{"formula": "TiBaO3", "sg": "#99", "case": "tetragonal perovskite cell, [111] tension, otherwise stress-free", "xc": "DFT-r2SCAN", "remark": "in r2SCAN the structure is unstable, or nearly so, even before it's strained; the structure may change to another form before the highest stress", "distance between the Ti-O neighbours that the load stretches most (at 15% tensile strain) [Å]": 2.703, "distance between the Ti-O neighbours that the load stretches most (at 17.5% tensile strain) [Å]": 2.795}